formula & symmetry & theory & highest polar longitudinal frequency [cm-1] \\
\hline
Cs4SrSn3Se9 & R3 & r2SCAN and r2SCAN+rVV10 & 265 \\
tetragonal Ni$_{2}$MgO$_{4}$ & I4$_{1}$/a & PBEsol+U & 670 \\
hexagonal GaCa$_{3}$Na$_{3}$P$_{4}$ & P6$_{3}$mc & r²SCAN & 359 \\
monoclinic BiSb$_{7}$Te$_{12}$ & C2/m & r2SCAN and r2SCAN+rVV10 & 162 \\
trigonal barium zinc niobium oxide & P-3m1 & r²SCAN & 787 \\
triclinic GeV$_{2}$O$_{6}$ & P-1 & r2SCAN+U and HSE06 & 888 \\
orthorhombic BiSrO$_{2}$Br & Cmcm & r²SCAN & 583 \\
tetragonal Cu$_{4}$La$_{4}$O$_{4}$Se$_{3}$S & P4mm & r²SCAN & 545 \\